DFT results

Calculations on 2H-AuAlO2 [P63/mmc] with G0W0 from r2SCAN (with r2SCAN's spin-orbit coupling added) yield a theoretical least direct gap by G0W0 with spin-orbit coupling of 2.53 eV and a theoretical excess of the least direct gap over the band gap by G0W0 with spin-orbit coupling of 0.70 eV.

With r2SCAN+rVV10, we obtain for Ca6NiMn2N6 [R-3] a largest atomic moment of 1.66 μB, a magnetisation of 0.00 T and a lead of parallel spins over the best other order of -83 meV per magnetic atom.

Calculations on Cs2KSmCl6 [Fm-3m] with r2SCAN+rVV10 yield a density of 3.17 g/cm³ and an energy above competing phases of 23 meV/atom.

With r2SCAN+rVV10, we obtain for Rb2Ba2V3F12 [P-3] a largest atomic moment of 2.11 μB, a magnetisation of 0.00 T and a lead of parallel spins over the best other order of -159.8 meV per magnetic atom.